Relaxed structures from a DFT study of In on Au's site at the 1/2⟨110⟩ 60° dislocation in Au (Fm-3m)

They can include metastable forms and reference structures, such as a clean host or a free molecule. Learned potentials proposed many of the starting structures, and made any amorphous part.

The defect in the dipole's cell (Au629In), relaxed in PBEsol with the first 417 atoms held:
630
Lattice="43.9403 0 -0.7218 1.2405 28.2963 0.7132 0 0 8.6613" pbc="T T T"
Au 25.762 1.048 -0.359
Au 20.598 1.246 -0.286
Au 27.482 3.318 -0.309
Au 22.343 3.484 -0.265
Au 42.462 10.467 -0.264
Au 29.203 5.614 -0.243
Au 34.266 5.583 -0.192
Au 24.117 5.735 -0.234
Au 30.933 7.942 -0.177
Au 25.957 8.037 -0.189
Au 40.888 8.031 -0.162
Au 37.557 10.347 -0.157
Au 39.33 5.637 -0.109
Au 35.922 7.942 -0.146
Au 32.637 10.303 -0.128
Au 27.719 10.375 -0.126
Au 29.42 12.727 -0.066
Au 24.541 12.894 -0.036
Au 26.217 15.231 0.034
Au 21.354 15.452 0.074
Au 23.052 17.79 0.144
Au 24.841 20.127 0.2
Au 19.93 20.302 0.224
Au 3.418 10.666 0.269
Au 21.758 22.606 0.272
Au 23.527 24.86 0.304
Au 25.272 27.098 0.326
Au 1.867 8.208 0.388
Au 20.11 27.293 0.397
Au 0.494 5.775 0.713
Au 2.457 1.239 0.805
Au 4.097 3.591 0.917
Au 23.183 1.144 1.118
Au 7.662 1.351 1.085
Au 18.012 1.334 1.193
Au 12.848 1.4 1.218
Au 24.919 3.391 1.15
Au 19.751 3.582 1.217
Au 31.735 5.588 1.218
Au 26.666 5.664 1.198
Au 21.545 5.822 1.233
Au 5.761 5.899 1.224
Au 43.357 8.107 1.224
Au 40.011 10.398 1.245
Au 9.334 3.659 1.262
Au 14.542 3.7 1.284
Au 16.305 5.97 1.303
Au 33.429 7.931 1.283
Au 28.44 7.978 1.257
Au 38.409 7.977 1.301
Au 23.492 8.119 1.263
Au 18.646 8.322 1.307
Au 30.175 10.324 1.317
Au 35.1 10.313 1.308
Au 25.274 10.454 1.323
Au 41.872 5.698 1.374
Au 11.007 5.981 1.366
Au 9.122 8.33 1.445
Au 13.89 8.419 1.369
Au 20.42 10.669 1.357
Au 15.572 10.831 1.417
Au 26.977 12.796 1.392
Au 22.11 13.006 1.426
Au 10.721 10.801 1.496
Au 12.356 13.234 1.533
Au 17.24 13.196 1.471
Au 23.786 15.341 1.499
Au 18.917 15.545 1.533
Au 5.866 10.718 1.619
Au 7.485 13.149 1.627
Au 9.132 15.587 1.625
Au 14.023 15.634 1.564
Au 25.477 17.678 1.568
Au 20.619 17.889 1.6
Au 10.79 18.008 1.618
Au 15.715 18.008 1.606
Au 7.477 20.34 1.625
Au 12.456 20.394 1.639
Au 9.081 22.722 1.625
Au 5.604 24.982 1.56
Au 7.237 27.334 1.633
Au 4.296 8.295 1.67
Au 4.246 15.476 1.737
Au 5.88 17.917 1.686
Au 22.399 20.224 1.661
Au 17.445 20.357 1.665
Au 24.326 22.521 1.693
Au 14.144 22.739 1.703
Au 19.211 22.674 1.725
Au 26.117 24.762 1.71
Au 10.732 25.063 1.705
Au 0.971 10.565 1.813
Au 2.598 13.026 1.765
Au 20.953 24.951 1.775
Au 15.841 25.058 1.786
Au 22.688 27.201 1.808
Au 12.407 27.382 1.825
Au 17.54 27.356 1.858
Au 1.488 3.501 2.22
Au 3.093 5.848 2.314
Au 5.052 1.319 2.366
Au 25.762 1.048 2.528
Au 20.598 1.246 2.601
Au 10.262 1.38 2.627
Au 27.482 3.318 2.578
Au 22.343 3.484 2.622
Au 6.723 3.623 2.591
Au 29.203 5.614 2.644
Au 42.462 10.467 2.623
Au 15.429 1.388 2.66
Au 11.938 3.695 2.737
Au 17.148 3.66 2.698
Au 34.266 5.583 2.695
Au 24.117 5.735 2.653
Au 18.942 5.908 2.709
Au 30.933 7.942 2.711
Au 35.922 7.942 2.741
Au 25.957 8.037 2.698
Au 40.888 8.031 2.725
Au 21.054 8.219 2.725
Au 37.557 10.347 2.73
Au 39.33 5.637 2.779
Au 8.383 5.939 2.796
Au 13.651 5.997 2.784
Au 11.514 8.386 2.846
Au 16.263 8.397 2.781
Au 32.637 10.303 2.759
Au 27.719 10.375 2.761
Au 22.843 10.556 2.78
Au 17.998 10.77 2.828
Au 29.42 12.727 2.821
Au 13.146 10.839 2.897
Au 24.541 12.894 2.851
Au 19.678 13.114 2.891
Au 14.798 13.238 2.943
Au 26.217 15.231 2.922
Au 6.713 8.3 2.967
Au 8.297 10.752 2.992
Au 9.92 13.196 3.019
Au 21.354 15.452 2.961
Au 11.576 15.624 3.033
Au 16.472 15.608 2.99
Au 23.052 17.79 3.031
Au 18.173 17.963 3.049
Au 6.548 22.679 3.028
Au 4.653 27.264 2.984
Au 5.044 13.1 3.134
Au 6.69 15.538 3.118
Au 8.333 17.971 3.086
Au 13.252 18.023 3.052
Au 24.841 20.127 3.087
Au 4.998 20.283 3.091
Au 19.93 20.302 3.111
Au 9.963 20.378 3.069
Au 14.952 20.387 3.098
Au 11.613 22.74 3.112
Au 8.168 25.039 3.072
Au 3.418 10.666 3.156
Au 21.758 22.606 3.159
Au 16.676 22.719 3.165
Au 23.527 24.86 3.191
Au 18.393 25.019 3.232
Au 13.289 25.069 3.204
Au 25.272 27.098 3.213
Au 9.827 27.364 3.191
Au 1.867 8.208 3.275
Au 20.11 27.293 3.284
Au 14.975 27.384 3.3
Au 0.494 5.775 3.6
Au 2.457 1.239 3.692
Au 4.097 3.591 3.804
Au 23.183 1.144 4.005
Au 7.662 1.351 3.972
Au 24.919 3.391 4.037
Au 18.012 1.334 4.08
Au 12.848 1.4 4.105
Au 19.751 3.582 4.104
Au 9.334 3.659 4.149
Au 31.735 5.588 4.105
Au 26.666 5.664 4.085
Au 21.545 5.822 4.12
Au 5.761 5.899 4.111
Au 28.44 7.978 4.144
Au 43.357 8.107 4.111
Au 40.011 10.398 4.132
Au 14.542 3.7 4.171
Au 16.305 5.97 4.191
Au 33.429 7.931 4.17
Au 38.409 7.977 4.188
Au 23.492 8.119 4.15
Au 18.646 8.322 4.194
Au 30.175 10.324 4.204
Au 35.1 10.313 4.195
Au 25.274 10.454 4.21
Au 20.42 10.669 4.245
Au 41.872 5.698 4.261
Au 11.007 5.981 4.253
Au 9.122 8.33 4.332
Au 13.89 8.419 4.257
Au 15.572 10.831 4.304
Au 26.977 12.796 4.279
Au 22.11 13.006 4.313
Au 10.721 10.801 4.383
Au 12.356 13.234 4.42
Au 17.24 13.196 4.358
Au 23.786 15.341 4.386
Au 18.917 15.545 4.42
Au 5.604 24.982 4.447
Au 5.866 10.718 4.506
Au 7.485 13.149 4.514
Au 9.132 15.587 4.512
Au 14.023 15.634 4.451
Au 25.477 17.678 4.455
Au 20.619 17.889 4.487
Au 10.79 18.008 4.505
Au 15.715 18.008 4.493
Au 22.399 20.224 4.548
Au 7.477 20.34 4.512
Au 12.456 20.394 4.526
Au 9.081 22.722 4.512
Au 7.237 27.334 4.52
Au 4.296 8.295 4.557
Au 4.246 15.476 4.624
Au 5.88 17.917 4.573
Au 17.445 20.357 4.552
Au 24.326 22.521 4.58
Au 14.144 22.739 4.59
Au 19.211 22.674 4.612
Au 26.117 24.762 4.597
Au 10.732 25.063 4.592
Au 0.971 10.565 4.7
Au 2.598 13.026 4.652
Au 20.953 24.951 4.662
Au 15.841 25.058 4.673
Au 22.688 27.201 4.695
Au 12.407 27.382 4.712
Au 17.54 27.356 4.746
Au 1.488 3.501 5.107
Au 3.093 5.848 5.201
Au 5.052 1.319 5.253
Au 25.762 1.048 5.415
Au 20.598 1.246 5.488
Au 10.262 1.38 5.514
Au 15.429 1.388 5.547
Au 27.482 3.318 5.465
Au 22.343 3.484 5.51
Au 6.723 3.623 5.478
Au 29.203 5.614 5.531
Au 24.117 5.735 5.54
Au 42.462 10.467 5.51
Au 11.938 3.695 5.624
Au 17.148 3.66 5.586
Au 34.266 5.583 5.582
Au 18.942 5.908 5.596
Au 30.933 7.942 5.598
Au 35.922 7.942 5.628
Au 25.957 8.037 5.586
Au 40.888 8.031 5.612
Au 21.054 8.219 5.612
Au 32.637 10.303 5.647
Au 37.557 10.347 5.617
Au 27.719 10.375 5.648
Au 39.33 5.637 5.666
Au 8.383 5.94 5.683
Au 13.651 5.997 5.671
Au 11.514 8.386 5.733
Au 16.263 8.397 5.668
Au 22.843 10.556 5.667
Au 17.998 10.77 5.715
Au 29.42 12.727 5.709
Au 24.541 12.894 5.738
Au 13.145 10.839 5.784
Au 19.678 13.114 5.778
Au 14.798 13.238 5.83
Au 26.217 15.231 5.809
Au 21.354 15.452 5.848
Au 6.713 8.3 5.855
Au 8.297 10.752 5.879
Au 9.92 13.196 5.906
Au 11.576 15.624 5.92
Au 16.472 15.608 5.877
Au 23.052 17.79 5.918
Au 13.252 18.023 5.939
Au 18.173 17.963 5.936
Au 6.548 22.679 5.916
Au 4.653 27.264 5.871
Au 3.418 10.666 6.043
Au 5.044 13.1 6.021
Au 6.69 15.538 6.005
Au 8.333 17.971 5.973
Au 24.841 20.127 5.974
Au 4.998 20.283 5.978
Au 19.93 20.302 5.998
Au 9.963 20.378 5.956
Au 14.952 20.387 5.985
Au 21.758 22.606 6.046
Au 11.613 22.74 5.999
Au 8.168 25.039 5.959
Au 16.676 22.719 6.052
Au 23.527 24.86 6.078
Au 18.393 25.019 6.119
Au 13.289 25.069 6.091
Au 25.272 27.098 6.1
Au 9.827 27.364 6.078
Au 1.867 8.208 6.162
Au 20.11 27.293 6.171
Au 14.975 27.384 6.187
Au 0.494 5.775 6.487
Au 2.457 1.239 6.579
Au 4.097 3.591 6.692
Au 23.183 1.144 6.893
Au 7.662 1.351 6.859
Au 24.919 3.391 6.925
Au 18.012 1.334 6.968
Au 12.848 1.4 6.992
Au 19.751 3.582 6.991
Au 9.334 3.659 7.037
Au 31.735 5.588 6.992
Au 26.666 5.664 6.973
Au 21.545 5.822 7.007
Au 5.761 5.899 6.998
Au 28.44 7.978 7.031
Au 23.492 8.119 7.038
Au 43.357 8.107 6.999
Au 40.011 10.398 7.019
Au 14.542 3.7 7.058
Au 41.872 5.698 7.149
Au 11.007 5.981 7.14
Au 16.305 5.97 7.078
Au 33.429 7.931 7.057
Au 38.409 7.977 7.075
Au 18.646 8.322 7.081
Au 13.89 8.419 7.144
Au 30.175 10.324 7.091
Au 35.1 10.313 7.083
Au 25.274 10.454 7.098
Au 20.42 10.669 7.131
Au 9.122 8.33 7.219
Au 15.572 10.831 7.191
Au 26.977 12.796 7.167
Au 22.11 13.006 7.2
Au 17.24 13.196 7.245
Au 10.721 10.801 7.27
Au 12.356 13.234 7.307
Au 23.786 15.341 7.274
Au 18.917 15.545 7.307
Au 14.023 15.634 7.338
Au 25.477 17.678 7.343
Au 5.604 24.982 7.334
Au 4.296 8.295 7.444
Au 5.866 10.718 7.393
Au 7.485 13.149 7.402
Au 9.132 15.587 7.399
Au 20.619 17.889 7.374
Au 10.79 18.008 7.392
Au 15.715 18.008 7.38
Au 22.399 20.224 7.435
Au 7.477 20.34 7.399
Au 12.456 20.394 7.413
Au 17.445 20.357 7.439
Au 9.081 22.722 7.399
Au 7.237 27.334 7.407
Au 2.598 13.026 7.539
Au 4.246 15.476 7.511
Au 5.88 17.917 7.461
Au 24.326 22.521 7.468
Au 14.144 22.739 7.477
Au 19.211 22.674 7.499
Au 26.117 24.762 7.485
Au 20.953 24.951 7.549
Au 10.732 25.063 7.479
Au 0.971 10.565 7.586
Au 15.841 25.058 7.56
Au 22.688 27.201 7.582
Au 12.407 27.382 7.599
Au 17.54 27.356 7.633
Au 1.488 3.502 7.994
Au 5.052 1.319 8.14
Au 3.093 5.848 8.088
Au 10.262 1.38 8.401
Au 15.429 1.388 8.434
Au 6.723 3.623 8.365
Au 11.938 3.695 8.511
Au 17.148 3.66 8.472
Au 18.942 5.908 8.483
Au 21.054 8.219 8.499
Au 8.383 5.939 8.569
Au 13.651 5.997 8.558
Au 11.514 8.386 8.62
Au 16.263 8.397 8.555
Au 22.843 10.556 8.554
Au 17.998 10.77 8.602
Au 6.713 8.3 8.741
Au 13.146 10.839 8.671
Au 19.678 13.114 8.665
Au 14.798 13.238 8.717
Au 8.297 10.752 8.766
Au 9.92 13.196 8.793
Au 11.576 15.624 8.807
Au 16.472 15.608 8.764
Au 13.252 18.023 8.826
Au 18.173 17.963 8.823
Au 9.963 20.378 8.843
Au 6.548 22.679 8.802
Au 8.168 25.039 8.846
Au 4.653 27.264 8.757
Au 5.044 13.1 8.908
Au 6.69 15.538 8.892
Au 8.333 17.971 8.86
Au 4.998 20.283 8.865
Au 14.952 20.387 8.872
Au 11.613 22.74 8.886
Au 16.676 22.719 8.939
Au 18.393 25.019 9.006
Au 13.289 25.069 8.977
Au 9.827 27.364 8.965
Au 14.975 27.384 9.074
Au 30.899 0.948 -0.376
Au 36.046 0.951 -0.262
Au 32.589 3.257 -0.28
Au 44.094 12.923 -0.323
Au 37.706 3.278 -0.152
Au 39.204 12.776 -0.188
Au 40.851 15.211 -0.205
Au 42.475 17.646 -0.229
Au 41.22 1.058 -0.066
Au 34.317 12.696 -0.105
Au 35.974 15.116 -0.091
Au 37.599 17.554 -0.066
Au 42.842 3.414 -0.024
Au 31.094 15.09 -0.016
Au 32.747 17.48 0.03
Au 39.186 20.004 -0.047
Au 27.898 17.571 0.098
Au 29.637 19.938 0.147
Au 34.38 19.922 0.081
Au 32.174 22.332 0.147
In 37.503 22.366 0.135
Au 26.919 22.432 0.218
Au 33.911 24.628 0.188
Au 28.712 24.682 0.231
Au 35.607 26.936 0.298
Au 30.439 26.951 0.267
Au 39.173 24.69 0.356
Au 42.799 22.47 0.605
Au 40.828 27.008 0.557
Au 44.396 24.82 0.696
Au 33.467 0.943 1.099
Au 28.333 0.982 1.066
Au 30.036 3.275 1.137
Au 35.146 3.258 1.22
Au 41.649 12.836 1.194
Au 43.297 15.285 1.165
Au 38.631 0.981 1.288
Au 36.799 5.597 1.296
Au 36.761 12.729 1.304
Au 38.411 15.161 1.301
Au 40.03 17.592 1.308
Au 41.601 20.016 1.252
Au 43.805 1.145 1.45
Au 40.267 3.334 1.357
Au 31.869 12.692 1.362
Au 33.536 15.085 1.394
Au 35.175 17.51 1.43
Au 28.653 15.141 1.455
Au 30.322 17.5 1.51
Au 36.765 19.987 1.487
Au 4.006 22.616 1.546
Au 2.07 27.178 1.469
Au 32.009 19.905 1.559
Au 27.252 20.02 1.619
Au 34.804 22.336 1.57
Au 29.538 22.365 1.626
Au 31.312 24.636 1.645
Au 2.532 20.204 1.705
Au 36.521 24.652 1.663
Au 33.02 26.93 1.706
Au 27.856 27.009 1.734
Au 0.981 17.746 1.839
Au 40.162 22.42 1.757
Au 38.208 26.957 1.848
Au 41.792 24.739 2.008
Au 43.419 27.083 2.113
Au 30.898 0.949 2.51
Au 44.026 20.104 2.539
Au 36.045 0.95 2.624
Au 32.589 3.258 2.606
Au 44.094 12.923 2.565
Au 37.705 3.278 2.735
Au 39.204 12.775 2.699
Au 40.852 15.21 2.682
Au 42.476 17.645 2.659
Au 41.214 1.051 2.821
Au 34.317 12.696 2.782
Au 35.975 15.118 2.795
Au 37.6 17.559 2.821
Au 39.177 20.013 2.847
Au 42.84 3.412 2.863
Au 31.094 15.09 2.871
Au 32.748 17.479 2.917
Au 1.446 22.541 2.924
Au 3.034 24.905 2.941
Au 27.898 17.571 2.985
Au 29.636 19.939 3.034
Au 34.378 19.919 2.972
Au 32.169 22.332 3.039
Au 37.48 22.377 3.021
Au 26.916 22.432 3.104
Au 33.91 24.631 3.078
Au 28.711 24.682 3.118
Au 3.429 17.844 3.195
Au 39.151 24.685 3.245
Au 35.6 26.944 3.187
Au 30.438 26.951 3.153
Au 1.8 15.388 3.253
Au 40.814 26.996 3.445
Au 42.794 22.469 3.494
Au 44.39 24.817 3.583
Au 33.464 0.947 3.988
Au 28.333 0.982 3.953
Au 30.036 3.275 4.025
Au 35.146 3.257 4.107
Au 41.649 12.835 4.081
Au 43.297 15.285 4.053
Au 41.596 20.019 4.138
Au 38.629 0.978 4.175
Au 40.266 3.332 4.244
Au 36.799 5.597 4.183
Au 31.868 12.692 4.249
Au 36.761 12.73 4.19
Au 38.412 15.161 4.187
Au 40.031 17.593 4.194
Au 43.802 1.144 4.336
Au 28.653 15.141 4.342
Au 33.536 15.084 4.282
Au 35.175 17.508 4.317
Au 30.322 17.5 4.397
Au 32.007 19.903 4.447
Au 36.767 19.98 4.372
Au 34.826 22.337 4.448
Au 4.009 22.616 4.431
Au 2.067 27.176 4.356
Au 27.251 20.02 4.506
Au 29.529 22.364 4.514
Au 31.31 24.636 4.532
Au 36.514 24.659 4.546
Au 2.532 20.203 4.591
Au 40.141 22.418 4.629
Au 33.016 26.933 4.593
Au 27.856 27.009 4.622
Au 0.982 17.746 4.726
Au 38.201 26.956 4.737
Au 41.785 24.73 4.895
Au 43.413 27.08 5
Au 30.898 0.948 5.398
Au 44.027 20.103 5.424
Au 36.044 0.949 5.512
Au 32.589 3.258 5.495
Au 44.094 12.923 5.451
Au 42.476 17.646 5.545
Au 37.705 3.277 5.622
Au 39.204 12.775 5.587
Au 40.852 15.209 5.569
Au 41.213 1.051 5.707
Au 42.839 3.412 5.749
Au 34.316 12.695 5.669
Au 35.975 15.117 5.683
Au 37.6 17.556 5.707
Au 39.178 20.015 5.73
Au 31.095 15.09 5.758
Au 32.748 17.48 5.804
Au 1.455 22.54 5.808
Au 3.035 24.906 5.827
Au 27.898 17.571 5.872
Au 29.636 19.939 5.921
Au 34.379 19.922 5.855
Au 32.171 22.331 5.919
Au 37.48 22.377 5.891
Au 26.915 22.432 5.993
Au 33.908 24.632 5.959
Au 28.711 24.682 6.005
Au 30.437 26.951 6.041
Au 1.801 15.388 6.141
Au 3.429 17.844 6.082
Au 39.154 24.685 6.126
Au 35.6 26.941 6.072
Au 40.814 26.996 6.332
Au 42.811 22.471 6.377
Au 44.398 24.82 6.469
Au 28.333 0.982 6.841
Au 33.467 0.941 6.875
Au 30.036 3.275 6.912
Au 43.296 15.285 6.94
Au 35.145 3.257 6.994
Au 41.649 12.836 6.969
Au 41.602 20.019 7.022
Au 38.629 0.98 7.062
Au 40.266 3.333 7.131
Au 36.798 5.597 7.07
Au 31.869 12.692 7.136
Au 36.761 12.728 7.077
Au 38.411 15.161 7.075
Au 40.031 17.592 7.078
Au 43.806 1.146 7.223
Au 28.653 15.142 7.229
Au 33.536 15.084 7.169
Au 35.174 17.508 7.205
Au 2.07 27.178 7.242
Au 30.322 17.5 7.283
Au 32.008 19.905 7.333
Au 36.769 19.977 7.252
Au 34.813 22.338 7.329
Au 4.007 22.616 7.32
Au 27.251 20.02 7.394
Au 29.538 22.365 7.401
Au 31.311 24.636 7.418
Au 36.522 24.642 7.432
Au 2.532 20.204 7.478
Au 40.167 22.423 7.515
Au 33.019 26.93 7.482
Au 27.856 27.009 7.509
Au 0.981 17.746 7.613
Au 38.204 26.955 7.624
Au 41.802 24.74 7.78
Au 43.422 27.086 7.886
Au 44.027 20.103 8.312
Au 1.449 22.541 8.698
Au 3.036 24.905 8.715
Au 1.8 15.388 9.027
Au 3.429 17.845 8.969
